Computed values

r2SCAN+rVV10 with HSE06 band edges run on FePt(101)/Nb₂O₅(100) interface (remark: this method failed a lab check: a barrier's change between two metals on one substrate) finished: n-type SBH = 0.48 eV, p-type SBH = 3.63 eV
r2SCAN+rVV10 with HSE06 band edges run on Fm-3m LaTe(100) on F-43m YNiBi(100) (remark: this method failed a lab check: a barrier's change between two metals on one substrate) finished: n-type SBH = 0.04 eV, p-type SBH = 0.17 eV